First-principles data

formula & case & method & pre-kick Cl-Si surface-attachment bond length [Å] & Bader effective charge of the struck chlorine atom before momentum transfer [e] \\
\hline
initially bare Si(100), with buckled dimers (p(2×2)), then modified (added Cl: 1.7 per nm²) & recoil ejection of Cl from the surface, kick along the outward normal to the Cl atom, which has 1 Cl-Si bond to the surface and is outermost, 1.18 nm² cell at 0 K & r2SCAN & 2.07 & -0.75 \\